{"compound": "TaNbO2Br4I2", "space_group": "Cm", "system": "+0.8% uniaxial strain along [001]", "method": "r2SCAN+rVV10", "energy relative to the unstrained cell [meV/atom]": 0.103, "uniaxial stress, positive in tension [GPa]": 0.153}
{"compound": "InGa3AsBi3", "space_group": "Amm2", "system": "+0.5% biaxial strain parallel to (001)", "method": "r2SCAN+rVV10", "energy relative to the unstrained cell [meV/atom]": 0.281, "mean in-plane stress, positive in tension [GPa]": 0.291}
{"compound": "TiAu4", "space_group": "I4/m", "system": "+0.8% biaxial strain parallel to (110)", "method": "DFT-PBEsol", "energy relative to the unstrained cell [meV/atom]": 1.421, "mean in-plane stress, positive in tension [GPa]": 1.636}
{"compound": "B2NP", "space_group": "P3m1", "system": "-1.5% biaxial strain in the (11-20) plane", "method": "DFT-PBEsol", "energy relative to the unstrained cell [meV/atom]": 7.730, "mean in-plane stress, positive in tension [GPa]": -9.636}